Calculated properties

the third transition state in the aqueous cleavage of the Si-F bond of Si(SiH3)3-F (a cluster model of silicon after a halogen's etch) by water (2 further explicit waters, in pure water, associative path; at this point: Si-F breaks and 2 H transfers) was studied in ωB97M-V/SMD//B3LYP-D4, where its Si-F WBO (bond to leaving group) equals 0.27, its central Si atomic charge (IAO) equals 0.69 e and its IAO charge on the leaving F equals -0.64 e.

Within ωB97M-V/SMD//B3LYP-D4, the first transition state in the aqueous cleavage of the Si-F bond of Si(OH)3-F by water (1 further explicit water, in pure water, associative path; at this point: Si-O forms) is found to have a Si-F WBO (bond to leaving group) of 0.56, a central Si atomic charge (IAO) of 1.96 e, an IAO charge on the leaving F of -0.62 e and a Wiberg bond index (WBI) for the incipient Si–O bond of 0.23.